First-principles data

With HSE06, we obtain for F at an interstitial site complexed with a Si-site vacancy in 4H-carborundum in P63mc (4H polytype, charge -2, spin 1/2, on the quasi-cubic site of Si, about Cs symmetry, nucleus: Si with 4 C at 1.82 to 1.90 Å, 1.82 Å from the atom with the most spin, mean of 2 alike) a net spin on the atom (in its Voronoi cell) of 0.005 electrons, a net s spin on the atom (in its PAW sphere) of -0.004 electrons, a net p spin on the atom (in its PAW sphere) of -0.009 electrons and a net d spin on the atom (in its PAW sphere) of 0.010 electrons.